compound; symmetry; system; functional; calculated band gap [eV]
LuNi; Pm-3m; on the lattice of ScNi; DFT-r2SCAN; 0.00